Relaxed structures from a DFT study of Rh at the coincidence interface of Cu(111) with β-Si3N4(0001)

They can include metastable forms and reference structures, such as a clean host or a free molecule. Learned potentials proposed many of the starting structures, and made any amorphous part.

A slab (Cu59N32RhSi24), relaxed in r2SCAN with the first 23 atoms held:
116
Lattice="7.5849 0 0 -3.7924 6.5687 0 0 0 37.65" pbc="T T F"
N 2.398 0.211 15.464
N 6.218 1.977 15.464
Si 0.215 2.674 15.516
N 0.006 4.386 15.549
N 2.779 4.402 15.464
Si -1.581 5.061 15.516
Si 1.384 5.423 15.516
Si 2.376 1.151 16.909
Si 5.415 1.488 16.909
N 1.024 2.183 16.947
N 3.798 2.197 16.91
Si 3.604 3.951 16.909
N -2.411 4.607 16.947
N 1.406 6.37 16.947
Cu 0.073 2.856 18.585
Cu -1.353 5.094 18.585
Cu 1.298 5.21 18.585
Cu 3.698 0.677 18.944
Cu 5.165 2.87 18.944
Cu 2.532 3.043 18.944
Cu 1.276 0.68 18.962
Cu 6.373 0.77 18.962
Cu 3.747 5.14 18.962
N 0.005 4.386 6.496
N 2.366 0.26 6.712
N 6.191 1.925 6.712
N 2.837 4.405 6.712
Si -0.025 2.71 6.967
Si 1.473 5.197 6.966
Si -1.431 5.251 6.966
Si 2.403 1.184 8.115
Si 5.373 1.495 8.115
Si 3.618 3.911 8.115
N 3.798 2.197 8.155
N 1.031 2.269 8.218
N -2.34 4.557 8.218
N 1.326 6.332 8.218
N 2.35 0.248 9.64
N 6.21 1.916 9.64
N 0.006 4.386 9.645
N 2.835 4.425 9.64
Si 0.184 2.659 9.695
Si -1.579 5.095 9.694
Si 1.412 5.404 9.695
Si 2.411 1.171 11.1
Si 5.38 1.509 11.1
N 1.013 2.192 11.131
N 3.798 2.197 11.11
Si 3.603 3.911 11.1
N -2.397 4.611 11.131
N 1.402 6.355 11.131
N 2.387 0.226 12.563
N 6.21 1.96 12.563
Si 0.203 2.672 12.588
N 0.006 4.386 12.589
N 2.797 4.404 12.563
Si -1.577 5.073 12.588
Si 1.392 5.414 12.588
Si 2.409 1.169 14.017
Si 5.383 1.508 14.017
N 1.01 2.185 14.037
N 3.798 2.196 14.043
Si 3.603 3.913 14.017
N -2.403 4.617 14.037
N 1.41 6.357 14.038
Cu 0.001 4.384 20.654
Cu -1.219 2.212 20.943
Cu 1.261 2.208 20.924
Cu -2.515 4.38 20.928
Cu 2.492 4.412 20.941
Cu -1.269 6.524 20.937
Cu 1.255 6.565 20.929
Cu 0.002 0.006 20.981
Cu 3.794 2.193 20.957
Cu -0.002 1.472 23.008
Cu 2.516 1.454 22.984
Cu 5.061 1.468 22.988
Cu -1.256 3.665 22.963
Cu 1.239 3.664 22.956
Cu 3.779 3.663 22.987
Cu -2.53 5.839 23.006
Cu -0.007 5.827 22.959
Cu 2.517 5.846 23.004
Cu 3.784 0.731 25.036
Cu 2.508 2.924 25.035
Cu 5.046 2.932 25.038
Cu 1.246 5.114 25.048
Cu 1.243 0.733 25.064
Cu 6.308 0.733 25.062
Cu -0.01 2.931 25.053
Cu -1.271 5.111 25.051
Cu 3.784 5.117 25.06
Cu 2.508 0.005 27.098
Cu 5.032 0.006 27.109
Cu 7.56 0.002 27.139
Cu 1.244 2.195 27.108
Cu 3.778 2.196 27.09
Cu 6.307 2.203 27.103
Cu -0.017 4.385 27.125
Cu 2.509 4.379 27.099
Cu 5.047 4.388 27.109
Cu 2.505 1.46 29.134
Cu 5.056 1.485 29.143
Cu 3.801 3.656 29.14
Cu -0.01 1.508 29.187
Cu 1.215 3.636 29.19
Cu -1.263 3.665 29.193
Cu -2.504 5.833 29.181
Cu -0.052 5.826 29.188
Rh 2.467 5.818 29.275
Cu 1.288 0.755 31.136
Cu 3.808 0.792 31.127
Cu 2.58 2.919 31.124
Cu 6.348 0.8 31.208
Cu 5.037 2.918 31.155
Cu 3.869 5.113 31.201

A slab (Cu59N32RhSi24), relaxed in r2SCAN with the first 23 atoms held:
116
Lattice="7.5849 0 0 -3.7924 6.5687 0 0 0 37.65" pbc="T T F"
N 2.398 0.211 15.464
N 6.218 1.977 15.464
Si 0.215 2.674 15.516
N 0.006 4.386 15.549
N 2.779 4.402 15.464
Si -1.581 5.061 15.516
Si 1.384 5.423 15.516
Si 2.376 1.151 16.909
Si 5.415 1.488 16.909
N 1.024 2.183 16.947
N 3.798 2.197 16.91
Si 3.604 3.951 16.909
N -2.411 4.607 16.947
N 1.406 6.37 16.947
Cu 0.073 2.856 18.585
Cu -1.353 5.094 18.585
Cu 1.298 5.21 18.585
Cu 3.698 0.677 18.944
Cu 5.165 2.87 18.944
Cu 2.532 3.043 18.944
Cu 1.276 0.68 18.962
Cu 6.373 0.77 18.962
Cu 3.747 5.14 18.962
N 0.006 4.386 6.496
N 2.367 0.26 6.712
N 6.191 1.925 6.712
N 2.837 4.405 6.712
Si -0.025 2.71 6.966
Si 1.473 5.198 6.966
Si -1.43 5.252 6.966
Si 2.403 1.184 8.116
Si 5.373 1.495 8.116
Si 3.619 3.911 8.116
N 3.798 2.197 8.156
N 1.031 2.269 8.218
N -2.34 4.557 8.218
N 1.327 6.332 8.218
N 2.35 0.248 9.64
N 6.21 1.916 9.64
N 0.006 4.386 9.644
N 2.835 4.425 9.64
Si 0.184 2.659 9.695
Si -1.579 5.096 9.694
Si 1.413 5.404 9.695
Si 2.412 1.171 11.1
Si 5.38 1.509 11.1
N 1.013 2.193 11.131
N 3.798 2.197 11.111
Si 3.603 3.911 11.1
N -2.397 4.611 11.131
N 1.402 6.355 11.131
N 2.387 0.226 12.563
N 6.211 1.96 12.563
Si 0.203 2.672 12.588
N 0.006 4.386 12.589
N 2.797 4.404 12.563
Si -1.577 5.073 12.588
Si 1.392 5.414 12.588
Si 2.409 1.169 14.017
Si 5.383 1.508 14.017
N 1.011 2.185 14.038
N 3.799 2.197 14.043
Si 3.603 3.913 14.017
N -2.403 4.617 14.037
N 1.41 6.357 14.038
Cu 0.008 4.388 20.654
Cu -1.212 2.216 20.941
Cu 1.27 2.209 20.927
Cu -2.507 4.383 20.926
Cu 2.5 4.417 20.942
Cu -1.264 6.527 20.939
Cu 1.262 6.568 20.928
Cu 0.006 0.01 20.98
Cu 3.8 2.197 20.956
Cu 0.009 1.475 23.007
Cu 2.53 1.459 22.986
Cu 5.073 1.472 22.99
Cu -1.244 3.67 22.958
Cu 1.253 3.669 22.955
Cu 3.792 3.668 22.986
Cu -2.521 5.844 23.006
Cu 0.005 5.831 22.959
Cu 2.528 5.852 23.006
Cu 3.8 0.737 25.039
Cu 0.006 2.937 25.046
Cu 2.526 2.931 25.033
Cu 5.062 2.94 25.038
Cu -1.259 5.119 25.045
Cu 1.262 5.123 25.046
Cu 1.264 0.749 25.064
Cu 6.324 0.741 25.066
Cu 3.795 5.123 25.064
Cu 0.006 0.012 27.129
Cu 2.532 0.013 27.101
Cu 5.061 0.013 27.116
Cu -1.26 2.206 27.105
Cu 1.269 2.209 27.116
Cu 3.8 2.201 27.094
Cu -2.522 4.396 27.11
Cu -0.008 4.4 27.107
Cu 2.529 4.392 27.106
Cu 2.541 1.439 29.148
Cu 3.831 3.677 29.148
Cu -0.007 1.476 29.18
Cu 5.081 1.466 29.151
Cu -1.255 3.67 29.192
Rh 1.26 3.671 29.244
Cu -2.49 5.837 29.191
Cu 0.001 5.848 29.194
Cu 2.53 5.863 29.182
Cu 1.27 0.751 31.142
Cu 3.825 0.771 31.15
Cu 5.056 2.902 31.149
Cu 3.802 5.125 31.142
Cu 6.339 0.737 31.157
Cu 2.63 2.882 31.175

A slab (Cu60N32RhSi24), relaxed in r2SCAN with the first 23 atoms held:
117
Lattice="7.5849 0 0 -3.7924 6.5687 0 0 0 37.65" pbc="T T F"
N 2.398 0.211 15.464
N 6.218 1.977 15.464
Si 0.215 2.674 15.516
N 0.006 4.386 15.549
N 2.779 4.402 15.464
Si -1.581 5.061 15.516
Si 1.384 5.423 15.516
Si 2.376 1.151 16.909
Si 5.415 1.488 16.909
N 1.024 2.183 16.947
N 3.798 2.197 16.91
Si 3.604 3.951 16.909
N -2.411 4.607 16.947
N 1.406 6.37 16.947
Cu 0.073 2.856 18.585
Cu -1.353 5.094 18.585
Cu 1.298 5.21 18.585
Cu 3.698 0.677 18.944
Cu 5.165 2.87 18.944
Cu 2.532 3.043 18.944
Cu 1.276 0.68 18.962
Cu 6.373 0.77 18.962
Cu 3.747 5.14 18.962
Rh 4.537 0.783 5.696
N -0.023 4.355 6.48
N 2.612 0.304 6.679
N 6.125 1.867 6.697
N 2.78 4.492 6.711
Si 1.474 5.49 6.729
Si -0.084 2.719 6.943
Si -1.385 5.256 6.944
Si 2.426 1.239 8.138
Si 3.563 4.001 8.086
Si 5.324 1.475 8.191
N 0.963 2.2 8.179
N 3.786 2.278 8.183
N -2.375 4.67 8.181
N 1.336 6.343 8.288
N 2.36 0.272 9.628
N -0.012 4.383 9.637
N 2.819 4.425 9.649
N 6.189 1.954 9.655
Si 0.171 2.666 9.69
Si -1.584 5.116 9.682
Si 1.403 5.4 9.693
Si 2.411 1.181 11.103
Si 5.372 1.506 11.116
N 1.006 2.193 11.122
N 3.796 2.203 11.121
Si 3.599 3.918 11.095
N -2.405 4.633 11.118
N 1.394 6.355 11.143
N 2.383 0.23 12.56
N 6.21 1.963 12.569
Si 0.201 2.676 12.586
N 0.003 4.388 12.588
N 2.795 4.403 12.564
Si -1.58 5.076 12.582
Si 1.391 5.415 12.591
Si 2.409 1.17 14.017
Si 5.381 1.507 14.021
N 1.01 2.186 14.035
N 3.798 2.197 14.046
Si 3.603 3.914 14.016
N -2.403 4.619 14.034
N 1.408 6.357 14.041
Cu 0.005 4.387 20.654
Cu -1.215 2.215 20.94
Cu 1.266 2.21 20.926
Cu -2.512 4.383 20.927
Cu 2.494 4.416 20.939
Cu -1.267 6.528 20.94
Cu 1.258 6.567 20.928
Cu 0.004 0.008 20.982
Cu 3.797 2.197 20.958
Cu 0.001 1.478 23.006
Cu 2.521 1.46 22.987
Cu 5.066 1.472 22.989
Cu -1.251 3.67 22.96
Cu 1.244 3.67 22.956
Cu 3.782 3.67 22.988
Cu -2.528 5.844 23.007
Cu -0.002 5.832 22.959
Cu 2.52 5.85 23.005
Cu 3.791 0.737 25.037
Cu -0.003 2.937 25.05
Cu 2.515 2.931 25.035
Cu 5.053 2.938 25.037
Cu 1.252 5.121 25.049
Cu 1.253 0.742 25.062
Cu 6.318 0.738 25.062
Cu -1.266 5.117 25.051
Cu 3.789 5.126 25.061
Cu 2.518 0.012 27.103
Cu 5.046 0.012 27.11
Cu 7.574 0.014 27.141
Cu -1.273 2.206 27.1
Cu 1.252 2.207 27.111
Cu 3.781 2.203 27.096
Cu -2.536 4.395 27.112
Cu -0.011 4.393 27.124
Cu 2.516 4.395 27.1
Cu 2.496 1.466 29.137
Cu 5.059 1.467 29.137
Cu 3.776 3.686 29.137
Cu -0.017 1.513 29.185
Cu -1.264 3.675 29.186
Cu 1.234 3.677 29.188
Cu -2.513 5.84 29.184
Cu -0.016 5.837 29.186
Cu 2.482 5.835 29.187
Cu 1.247 0.746 31.134
Cu 6.307 0.743 31.136
Cu 3.778 0.788 31.123
Cu 2.552 2.913 31.124
Cu 5.004 2.913 31.123
Cu 3.78 5.127 31.135

A slab (Cu59N32RhSi24), relaxed in r2SCAN with the first 23 atoms held:
116
Lattice="7.5849 0 0 -3.7924 6.5687 0 0 0 37.65" pbc="T T F"
N 2.398 0.211 15.464
N 6.218 1.977 15.464
Si 0.215 2.674 15.516
N 0.006 4.386 15.549
N 2.779 4.402 15.464
Si -1.581 5.061 15.516
Si 1.384 5.423 15.516
Si 2.376 1.151 16.909
Si 5.415 1.488 16.909
N 1.024 2.183 16.947
N 3.798 2.197 16.91
Si 3.604 3.951 16.909
N -2.411 4.607 16.947
N 1.406 6.37 16.947
Cu 0.073 2.856 18.585
Cu -1.353 5.094 18.585
Cu 1.298 5.21 18.585
Cu 3.698 0.677 18.944
Cu 5.165 2.87 18.944
Cu 2.532 3.043 18.944
Cu 1.276 0.68 18.962
Cu 6.373 0.77 18.962
Cu 3.747 5.14 18.962
N 0.006 4.386 6.497
N 2.367 0.26 6.712
N 6.192 1.925 6.712
N 2.837 4.405 6.712
Si -0.025 2.71 6.967
Si 1.473 5.198 6.967
Si -1.431 5.251 6.966
Si 2.403 1.184 8.116
Si 5.373 1.495 8.116
Si 3.619 3.911 8.116
N 3.798 2.197 8.156
N 1.031 2.269 8.218
N -2.34 4.557 8.218
N 1.327 6.332 8.218
N 2.35 0.248 9.64
N 6.21 1.916 9.64
N 0.006 4.386 9.645
N 2.835 4.426 9.64
Si 0.184 2.659 9.695
Si -1.579 5.095 9.695
Si 1.412 5.404 9.695
Si 2.412 1.171 11.1
Si 5.38 1.509 11.101
N 1.013 2.193 11.132
N 3.798 2.197 11.111
Si 3.603 3.911 11.101
N -2.397 4.611 11.131
N 1.402 6.355 11.132
N 2.387 0.226 12.563
N 6.211 1.96 12.563
Si 0.203 2.672 12.588
N 0.006 4.386 12.589
N 2.797 4.404 12.563
Si -1.577 5.072 12.588
Si 1.392 5.414 12.588
Si 2.41 1.169 14.017
Si 5.383 1.508 14.017
N 1.011 2.185 14.038
N 3.799 2.197 14.043
Si 3.603 3.913 14.017
N -2.403 4.617 14.037
N 1.41 6.357 14.038
Cu 0.005 4.387 20.653
Cu -1.215 2.213 20.942
Cu 1.267 2.208 20.925
Cu -2.509 4.382 20.926
Cu 2.495 4.416 20.938
Cu -1.265 6.526 20.939
Cu 1.26 6.566 20.929
Cu 0.004 0.007 20.983
Cu 3.796 2.196 20.957
Cu 0.006 1.474 23.008
Cu 2.524 1.456 22.986
Cu 5.068 1.47 22.989
Cu -1.247 3.668 22.96
Cu 1.248 3.667 22.953
Cu 3.787 3.668 22.985
Cu -2.523 5.84 23.008
Cu 0.002 5.827 22.96
Cu 2.524 5.846 23.007
Cu 3.793 0.732 25.037
Cu 2.52 2.927 25.03
Cu 5.057 2.936 25.035
Cu 1.257 5.114 25.049
Cu 1.261 0.738 25.064
Cu 6.322 0.734 25.058
Cu 0.003 2.935 25.05
Cu -1.259 5.111 25.056
Cu 3.795 5.119 25.062
Cu -0.006 0.009 27.135
Cu 2.522 0.005 27.112
Cu 5.048 0.004 27.102
Cu -1.269 2.205 27.091
Cu 1.258 2.2 27.112
Cu 3.784 2.199 27.091
Cu -2.529 4.393 27.119
Cu -0.005 4.387 27.139
Cu 2.523 4.389 27.101
Cu 2.512 1.456 29.145
Cu 5.061 1.462 29.119
Cu 3.791 3.673 29.143
Cu -0.004 1.514 29.176
Cu -1.255 3.667 29.197
Cu 1.251 3.663 29.184
Cu -2.507 5.837 29.2
Cu -0.005 5.83 29.199
Cu 2.489 5.818 29.175
Cu 3.782 0.769 31.145
Cu 2.577 2.901 31.129
Cu 5.025 2.91 31.142
Rh 6.328 0.72 31.174
Cu 1.276 0.76 31.155
Cu 3.796 5.092 31.155

A slab (Cu60N32RhSi24), relaxed in r2SCAN with the first 23 atoms held:
117
Lattice="7.5849 0 0 -3.7924 6.5687 0 0 0 37.65" pbc="T T F"
N 2.398 0.211 15.464
N 6.218 1.977 15.464
Si 0.215 2.674 15.516
N 0.006 4.386 15.549
N 2.779 4.402 15.464
Si -1.581 5.061 15.516
Si 1.384 5.423 15.516
Si 2.376 1.151 16.909
Si 5.415 1.488 16.909
N 1.024 2.183 16.947
N 3.798 2.197 16.91
Si 3.604 3.951 16.909
N -2.411 4.607 16.947
N 1.406 6.37 16.947
Cu 0.073 2.856 18.585
Cu -1.353 5.094 18.585
Cu 1.298 5.21 18.585
Cu 3.698 0.677 18.944
Cu 5.165 2.87 18.944
Cu 2.532 3.043 18.944
Cu 1.276 0.68 18.962
Cu 6.373 0.77 18.962
Cu 3.747 5.14 18.962
Rh 0.37 0.019 6.213
N -0.028 4.259 6.478
N 6.309 1.617 6.723
N 2.303 0.207 6.824
Si 0.151 2.453 6.767
N 2.898 4.687 6.759
Si -1.619 5.098 6.753
Si 1.344 5.141 7.017
Si 5.378 1.44 8.119
N 3.823 2.221 8.078
Si 3.639 3.95 8.133
Si 2.434 1.209 8.189
N 1.091 2.319 8.23
N -2.308 4.49 8.231
N 1.182 6.306 8.246
N 6.221 1.877 9.621
N 2.831 4.442 9.64
N 2.362 0.241 9.658
Si 0.188 2.655 9.67
N 0.003 4.367 9.688
Si -1.567 5.079 9.67
Si 1.382 5.393 9.719
Si 2.407 1.169 11.112
Si 5.383 1.505 11.094
N 1.007 2.185 11.127
N 3.798 2.199 11.088
Si 3.608 3.918 11.099
N -2.395 4.616 11.125
N 1.396 6.355 11.145
N 2.391 0.225 12.57
N 6.208 1.962 12.558
Si 0.203 2.671 12.582
N 0.006 4.385 12.601
N 2.797 4.402 12.563
Si -1.577 5.071 12.583
Si 1.39 5.412 12.596
Si 2.408 1.17 14.019
Si 5.383 1.509 14.014
N 1.008 2.183 14.037
N 3.798 2.197 14.041
Si 3.604 3.914 14.016
N -2.403 4.617 14.037
N 1.413 6.358 14.042
Cu 0.005 4.387 20.654
Cu -1.215 2.215 20.94
Cu 1.266 2.21 20.926
Cu -2.511 4.383 20.927
Cu 2.495 4.416 20.939
Cu -1.267 6.528 20.939
Cu 1.258 6.567 20.927
Cu 0.004 0.008 20.982
Cu 3.797 2.197 20.958
Cu 0.002 1.477 23.006
Cu 2.522 1.46 22.987
Cu 5.067 1.471 22.989
Cu -1.251 3.67 22.959
Cu 1.245 3.669 22.956
Cu 3.783 3.669 22.988
Cu -2.527 5.843 23.007
Cu -0.002 5.831 22.959
Cu 2.52 5.85 23.005
Cu 3.792 0.737 25.037
Cu -0.002 2.937 25.049
Cu 2.516 2.93 25.035
Cu 5.053 2.938 25.036
Cu 1.253 5.12 25.049
Cu 1.254 0.742 25.061
Cu 6.319 0.737 25.062
Cu -1.265 5.116 25.051
Cu 3.79 5.125 25.061
Cu 2.52 0.011 27.102
Cu 5.047 0.011 27.11
Cu 7.575 0.013 27.141
Cu -1.272 2.205 27.1
Cu 1.253 2.206 27.111
Cu 3.782 2.202 27.096
Cu -2.535 4.394 27.112
Cu -0.01 4.392 27.124
Cu 2.517 4.394 27.1
Cu 2.498 1.465 29.136
Cu 5.06 1.466 29.137
Cu 3.777 3.684 29.136
Cu -0.015 1.512 29.184
Cu -1.263 3.674 29.185
Cu 1.235 3.676 29.188
Cu -2.511 5.839 29.184
Cu -0.015 5.836 29.186
Cu 2.483 5.834 29.186
Cu 1.248 0.745 31.133
Cu 6.308 0.742 31.135
Cu 3.779 0.787 31.122
Cu 2.554 2.912 31.123
Cu 5.005 2.912 31.122
Cu 3.782 5.126 31.134

A slab (Cu60N32RhSi24, net moment 1 μB), relaxed in r2SCAN with the first 23 atoms held:
117
Lattice="7.5849 0 0 -3.7924 6.5687 0 0 0 37.65" pbc="T T F"
N 2.398 0.211 15.464
N 6.218 1.977 15.464
Si 0.215 2.674 15.516
N 0.006 4.386 15.549
N 2.779 4.402 15.464
Si -1.581 5.061 15.516
Si 1.384 5.423 15.516
Si 2.376 1.151 16.909
Si 5.415 1.488 16.909
N 1.024 2.183 16.947
N 3.798 2.197 16.91
Si 3.604 3.951 16.909
N -2.411 4.607 16.947
N 1.406 6.37 16.947
Cu 0.073 2.856 18.585
Cu -1.353 5.094 18.585
Cu 1.298 5.21 18.585
Cu 3.698 0.677 18.944
Cu 5.165 2.87 18.944
Cu 2.532 3.043 18.944
Cu 1.276 0.68 18.962
Cu 6.373 0.77 18.962
Cu 3.747 5.14 18.962
Rh 0.369 0.036 6.207
N -0.031 4.261 6.48
N 6.3 1.628 6.719
N 2.321 0.213 6.809
Si 0.137 2.464 6.783
N 2.891 4.675 6.756
Si -1.611 5.108 6.767
Si 1.345 5.14 7.021
Si 5.373 1.443 8.121
N 3.821 2.224 8.082
Si 3.635 3.95 8.133
Si 2.434 1.209 8.18
N 1.089 2.319 8.231
N -2.312 4.495 8.231
N 1.185 6.307 8.246
N 6.221 1.879 9.62
N 2.83 4.443 9.64
N 2.36 0.243 9.653
Si 0.188 2.656 9.674
N 0.002 4.368 9.684
Si -1.569 5.081 9.672
Si 1.382 5.394 9.72
Si 2.407 1.169 11.11
Si 5.383 1.506 11.095
N 1.007 2.185 11.127
N 3.798 2.2 11.087
Si 3.607 3.918 11.099
N -2.396 4.616 11.124
N 1.396 6.356 11.145
N 2.391 0.226 12.568
N 6.208 1.962 12.558
Si 0.203 2.671 12.583
N 0.006 4.385 12.598
N 2.797 4.403 12.562
Si -1.577 5.071 12.584
Si 1.39 5.412 12.596
Si 2.408 1.169 14.019
Si 5.383 1.509 14.015
N 1.008 2.183 14.036
N 3.798 2.197 14.039
Si 3.604 3.914 14.017
N -2.403 4.618 14.036
N 1.413 6.358 14.041
Cu 0.005 4.387 20.654
Cu -1.215 2.215 20.94
Cu 1.266 2.21 20.926
Cu -2.511 4.383 20.927
Cu 2.494 4.416 20.939
Cu -1.267 6.528 20.939
Cu 1.258 6.567 20.927
Cu 0.004 0.008 20.981
Cu 3.797 2.197 20.958
Cu 0.002 1.477 23.006
Cu 2.522 1.46 22.987
Cu 5.067 1.471 22.989
Cu -1.251 3.67 22.96
Cu 1.245 3.669 22.956
Cu 3.783 3.669 22.988
Cu -2.527 5.843 23.007
Cu -0.002 5.831 22.959
Cu 2.52 5.85 23.005
Cu 3.792 0.737 25.037
Cu -0.002 2.937 25.049
Cu 2.516 2.93 25.035
Cu 5.053 2.938 25.036
Cu 1.253 5.12 25.049
Cu 1.254 0.742 25.061
Cu 6.319 0.737 25.062
Cu -1.265 5.116 25.051
Cu 3.79 5.125 25.061
Cu 2.519 0.012 27.103
Cu 5.047 0.011 27.11
Cu 7.575 0.013 27.141
Cu -1.272 2.205 27.1
Cu 1.253 2.206 27.111
Cu 3.782 2.202 27.096
Cu -2.535 4.395 27.112
Cu -0.01 4.392 27.124
Cu 2.517 4.394 27.1
Cu 2.497 1.465 29.137
Cu 5.06 1.466 29.137
Cu 3.777 3.685 29.137
Cu -0.016 1.512 29.185
Cu -1.263 3.674 29.186
Cu 1.235 3.676 29.188
Cu -2.511 5.839 29.184
Cu -0.015 5.836 29.186
Cu 2.483 5.834 29.186
Cu 1.248 0.745 31.133
Cu 6.308 0.742 31.135
Cu 3.779 0.787 31.123
Cu 2.554 2.912 31.123
Cu 5.005 2.912 31.122
Cu 3.782 5.126 31.135
